| Formula | Symmetry | System | Theory | Remark | Os impurity formation energy, referenced to bulk Os and bulk Ni [eV] |
|---|---|---|---|---|---|
| Ni₃Si (trinickel silicide) | Pm3̄m | Os atom occupying a Ni lattice site (Os_Ni) | r²SCAN | not checked against measurements | 1.26 |